DFT results

Crystal, System, Method, Remark, Bond length averaged over the stretching bonds [Å]
hydroxylated (101) face of α-cristobalite SiO2 with 4.9 OH nm⁻² present as single silanols, "band of the O-H stretch of weakly hydrogen-bonded OH bonded to Si (the higher in wavenumber of 2 such; 3 modes per cell) at the reacting site after the step O-SiMe3* + [AlMe2(OiPr)]2 → O-Al2Me3(OiPr)2* + SiMe4 (earlier: SiMe3(NMe2) binds at O-H and loses NMe2 as HNMe2), 1.6 nm² supercell", PBEsol, the product may have lower forms, 0.978